{"formula": "bare monoclinic ZrO2(-111)", "case": "surface O atom (bonded to 3 Zr, and to Hf of the adsorbate; 0.4 Å below the adsorbate-free surface's top heavy atom) beside intact adsorbed Hf(NMe2)4, coverage 0.75 per nm²", "xc": "r²SCAN on r²SCAN+rVV10 geometries", "Bader charge on O in the ground state [e]": -1.38, "final-state Bader charge of O, including the core-hole charge [e]": -0.85}
{"formula": "hydroxylated α-Al2O3(0001), with 15.3 bridging OH per nm²", "case": "surface O atom (bonded to H and 2 Al, and to S of the adsorbate; donating 2 H bonds to O; level with the adsorbate-free surface's top heavy atom) beside adsorbed atomic S, coverage 0.73 per nm²", "xc": "r²SCAN on r²SCAN+rVV10 geometries", "Bader charge on O in the ground state [e]": -1.34, "final-state Bader charge of O, including the core-hole charge [e]": -1.05}
{"formula": "α-cristobalite SiO2(101) with 4.9 single silanols per nm²", "case": "O atom (in C4H12NOSi; bonded to C and Si; accepting an H bond from O) of the adsorbed product of the step O-SiMe2(NMe2)* + N2O → O-SiMe(NMe2)(OMe)* + N2 (earlier: SiMe2(NMe2)2 binds at O-H and loses NMe2 as HNMe2), coverage 0.61 per nm²", "xc": "r²SCAN on r²SCAN+rVV10 geometries", "remark": "the product may have lower forms", "Bader charge on O in the ground state [e]": -1.38, "final-state Bader charge of O, including the core-hole charge [e]": -0.78, "screening electrons gained by the adsorbate with the core hole (Bader count, which overstates charge transfer)": 0.10}
{"formula": "monoclinic HfO2", "sg": "P21/c, #14", "case": "pair made of the F interstitial and substitutional Sn on the Hf site (F_i–Sn_Hf), q = -3", "xc": "r²SCAN", "q_Bader(O) for one atom 2.0 Å from the defect center [e]": -1.28, "q_Bader(O) for one atom 2.1 Å from the defect center [e]": -1.27, "q_Bader(O) for one atom 2.7 Å from the defect center [e]": -1.29, "q_Bader(Hf) for one atom 2.7 Å from the defect center [e]": 2.64, "q_Bader(O) for one atom 2.8 Å from the defect center [e]": -1.33, "q_Bader(O) for one atom 2.9 Å from the defect center [e]": -1.30}
{"formula": "bare a-InGaZnO4", "case": "surface O atom (bonded to Ga and In, and to In of the adsorbate; 0.2 Å below the adsorbate-free surface's top heavy atom) beside intact adsorbed InCl3, at a coverage of 0.86/nm²", "xc": "r²SCAN on r²SCAN+rVV10 geometries", "remark": "one small patch, and a learned potential made the glass", "Bader charge on O in the ground state [e]": -1.24, "final-state Bader charge of O, including the core-hole charge [e]": -0.77}
{"formula": "HfZrO4", "sg": "Pc", "case": "Mg on Hf's site next to N on O's site, polar orthorhombic phase, Hf and Zr in alternate (001) planes, charge +3, on the O site with 2 Hf at 2.04 to 2.13 Å and 1 Zr at 2.17 Å", "xc": "r²SCAN", "q_Bader(O) for one atom 1.3 Å from the defect center [e]": -0.69, "q_Bader(O) for one atom 1.5 Å from the defect center [e]": -0.72, "q_Bader(O) for one atom 2.2 Å from the defect center [e]": -1.41, "q_Bader(O) for one atom 2.5 Å from the defect center [e]": -1.35, "q_Bader(Hf) for one atom 3.0 Å from the defect center [e]": 2.60, "q_Bader(Zr) for one atom 3.1 Å from the defect center [e]": 2.64}